DFT results

amorphous SiO$_{2}$ with a surface OH density of 4.1 nm⁻², band of the bend of OH bonded to Si (mixed with the Si-O stretch of OH bonded to Si; motion of the slab's own bonds; one mode per cell) at the reacting site after the step O-H* + SiHCl3 → O-SiHCl2* + HCl, 1.5 nm² cell by r2SCAN+rVV10 (remark: one small patch, and a learned potential made the glass; the product may have lower forms) -> band composition (share of the assigned motion) 48 %